crystal & space group & theory & result \\
\hline
BaNiF6 & R-3m & r2SCAN with spin–orbit coupling & SOC-induced valence-band spin splitting 0.00 meV; spin-splitting parameter α of the valence band 0.00 eV Å; spin-orbit-induced spin splitting in the conduction band 0.00 meV; CB spin-splitting coefficient α 0.00 eV Å \\
RbTl4Np3O12 & Im-3m & HSE06 & largest magnitude of the magnetisation integrated over one Np-centred atomic sphere 0.86 Bohr magnetons \\
Fr2NaCrCl6 & Fm-3m & r2SCAN+U+rVV10 & first-neighbor distance r(Cr–Cl) 2.37 Å; first-neighbor distance r(Na–Cl) 2.78 Å; first-neighbor distance r(Fr–Cl) 3.65 Å \\
HfCu2Zn3 & P63/mmc & r2SCAN & PDOS(EF) of hafnium 5d orbitals per eV per atom of Hf 1.09; PDOS(EF) of copper 3d orbitals per eV per atom of Cu 0.080; PDOS(EF) of zinc 3d orbitals per eV per atom of Zn 0.010 \\
V2Se3S & P-6m2 & r2SCAN+rVV10 & electric field gradient Vzz at S -5.18 ×10²¹ V/m²; EFG asymmetry (S) 0.00; S quadrupolar coupling constant CQ (absolute value) 8.69 MHz; highest S NQR frequency 4.35 MHz \\
RhGaAl2 & Cmcm & r2SCAN & electric field gradient Vzz at Rh 3.37 ×10²¹ V/m²; EFG asymmetry (Rh) 0.97; electric field gradient Vzz at Ga -9.87 ×10²¹ V/m²; EFG asymmetry (Ga) 0.27; Ga quadrupolar coupling constant CQ (absolute value) 40.8 MHz; highest Ga NQR frequency 20.7 MHz \\
Sc3Zr3FeSb2 & P-62m & r2SCAN & average Bader volume per Sc atom 13.2 Å^3; average Bader volume per Zr atom 20.2 Å^3; average Bader volume per Fe atom 27.2 Å^3; average Bader volume per Sb atom 36.2 Å^3 \\
KCdVBr6 & C2/c & r2SCAN+U+rVV10 & first-neighbor distance r(V–Br) 2.54 Å; first-neighbor distance r(Cd–Br) 2.75 Å; first-neighbor distance r(K–Br) 3.21 Å \\